crystal & space group & theory & result \\
\hline
Sc$_2$PTe & P6$_3$/mmc & r²SCAN & Im ε$_{inter}$ at ħω = 0.5 eV 0.02; Im ε$_{inter}$ at ħω = 0.75 eV 1.5; Im ε$_{inter}$ at ħω = 1 eV 6.3; Im ε$_{inter}$ at ħω = 1.25 eV 8.6; Im ε$_{inter}$ at ħω = 1.5 eV 9.7; Im ε$_{inter}$ at ħω = 2 eV 14 \\
K$_3$YIn$_2$O$_6$ & C2/m & r²SCAN shifted to the HSE06 gap & n(589 nm, E ⊥ ab) 1.83; index of refraction along a at a wavelength of 589 nm 1.91; n$_b$(589 nm) 1.91 \\
Na$_2$CaHgF$_6$ & R3 & HSE06 & theoretical E$_g$ 5.13 eV \\
HfAgAuZn & F$\bar{4}$3m & r²SCAN & Im ε$_{inter}$ at ħω = 3 eV 13; Im ε$_{inter}$ at ħω = 5 eV 11 \\
Sc$_4$SbTe$_4$ & C2/m & r²SCAN+rVV10 & L* value 67; colour parameter a* -1; yellowness (b*) 0.00; colour coordinate C* (CIELAB) 1 \\
C12H10Li2N4O10 & P21/m & r²SCAN+rVV10 & electron effective mass m* 4.60 mₑ \\
Mo$_3$CoPtN & P2$_1$3 & r²SCAN & volume per atom 12.8 Å³ per atom \\
Hg$_2$AsF$_6$ & C2/m & r²SCAN+rVV10 & unscreened free-carrier plasma energy ħω_p 3.45 eV; lowest unscreened intraband plasma energy over electric-field directions 0.21 eV; lowest plasmon frequency 3.54 eV; onset of interband transitions 7.01 eV; above-plasmon transparency window width 3.47 eV; localized surface plasmon resonance quality factor −ε$_1$/ε$_2$ at 633 nm 0.64 \\
Ca$_3$Pm$_2$UN$_6$ & C2/m & r²SCAN & mean net atomic charge of Ca from Bader analysis 1.46 e; mean net atomic charge of Pm from Bader analysis 1.88 e; mean net atomic charge of U from Bader analysis 2.44 e; mean net atomic charge of N from Bader analysis -1.76 e \\
CuZnV$_2$O$_7$ & C2 & r²SCAN & C11 64.4 GPa; C12 42.5 GPa; C13 43.8 GPa; C22 147 GPa; C23 76.4 GPa; C33 151 GPa \\
K2NpW3O12 & R-3m & r²SCAN+U & mean net atomic charge of K from Bader analysis 0.91 e; mean net atomic charge of Np from Bader analysis 2.62 e; mean net atomic charge of W from Bader analysis 3.26 e; mean net atomic charge of O from Bader analysis -1.19 e \\
Cs2SnSe2S & C2/m & r²SCAN+rVV10 & V$_{zz}$(Sn) -12.9 ×10²¹ V/m²; quadrupole asymmetry parameter for tin 0.90; V$_{zz}$(S) -13.0 ×10²¹ V/m²; quadrupole asymmetry parameter for sulfur 0.45; unsigned quadrupole coupling constant (QCC) of S 21.8 MHz; frequency of the uppermost S NQR line 11.2 MHz \\